DFT results

thorium oxysulfide (P4/nmm, no. 129) | HSE06 + SOC | Seebeck coefficient S (undoped, DOS scattering, 900 K) -840 uV/K
BaS3 (P21212) | r²SCAN + SOC (remark: The undoped crystal's own electrons and holes change the coefficient by 10 μV/K or more up to 10¹⁸ per cm³ at 900 K, and the second set's often at heavier doping and lower temperature too. Those values hang on the gap, and on giving electrons and holes the same relaxation time. r2SCAN usually makes a gap too narrow. HSE06 gives these bands a gap of 1.98 eV) | Seebeck coefficient S (undoped, DOS scattering, 900 K) -712 uV/K
chalcopyrite ZnGeSb2 (I-42d, no. 122) | HSE06 + SOC | Seebeck coefficient S (undoped, DOS scattering, 300 K) -348 uV/K | Seebeck coefficient S (undoped, DOS scattering, 600 K) -86 uV/K | Seebeck coefficient S (undoped, DOS scattering, 900 K) -12 uV/K
tantalum nitride (I41md, no. 109) | r²SCAN + SOC (remark: The undoped crystal's own electrons and holes change the coefficient by 10 μV/K or more up to 10¹⁸ per cm³ at 600 K and up to 10¹⁹ at 900 K, and the second set's often at heavier doping and lower temperature too. Those values hang on the gap, and on giving electrons and holes the same relaxation time. r2SCAN usually makes a gap too narrow. HSE06 gives these bands a gap of 0.75 eV) | Seebeck coefficient S (undoped, DOS scattering, 300 K) 847 uV/K | Seebeck coefficient S (undoped, DOS scattering, 600 K) 444 uV/K | Seebeck coefficient S (undoped, DOS scattering, 900 K) 301 uV/K
defect chalcopyrite mercury gallium telluride (I-4, no. 82) | HSE06 + SOC | Seebeck coefficient S (undoped, DOS scattering, 600 K) -393 uV/K | Seebeck coefficient S (undoped, DOS scattering, 900 K) -372 uV/K
Ag1 Se1 Tl1 (Pnma, no. 62) | r²SCAN + SOC (remark: The undoped crystal's own electrons and holes change the coefficient by 10 μV/K or more up to 10¹⁸ per cm³ at 600 K and up to 10¹⁹ at 900 K, and the second set's often at heavier doping and lower temperature too. Those values, of which some even have their sign reversed, hang on the gap, and on giving electrons and holes the same relaxation time. r2SCAN usually makes a gap too narrow. HSE06 gives these bands a gap of 0.99 eV) | Seebeck coefficient S (undoped, DOS scattering, 600 K) -565 uV/K | Seebeck coefficient S (undoped, DOS scattering, 900 K) -389 uV/K
Fe1 Pd1 Sb2 Zr2 (I-42d, no. 122) | r²SCAN + SOC (remark: The undoped crystal's own electrons and holes change the coefficient by 10 μV/K or more up to 10¹⁸ per cm³ at 600 K and up to 10¹⁹ at 900 K, and the second set's often at heavier doping and lower temperature too. Those values, of which some even have their sign reversed, hang on the gap, and on giving electrons and holes the same relaxation time. HSE06 gives these bands a gap of 1.12 eV) | Seebeck coefficient S (undoped, DOS scattering, 600 K) -605 uV/K | Seebeck coefficient S (undoped, DOS scattering, 900 K) -404 uV/K
3R-molybdenum sulfide selenide (R3m, no. 160) | HSE06 + SOC | Seebeck coefficient S (undoped, DOS scattering, 900 K) 618 uV/K